Computed values

rev-vdW-DF2 run on reaction Ti(N(CH3)2)3Cp(NH)* + H* → Ti(N(CH3)2)2Cp(NH)* + HN(CH3)2* on N/Ti-terminated TiN(100) (remark: a lower path, on which other bonds change too, may exist) finished: Ti-N distance in the transition state (breaking bond) = 2.75 Å, N-H distance in the transition state (forming bond) = 2.35 Å, magnitude of the transition state's imaginary frequency (rigid slab) = 44 cm-1, net Bader charge on the adsorbate in the transition state = -0.87 e, zero-point correction to the forward barrier = 0.09 eV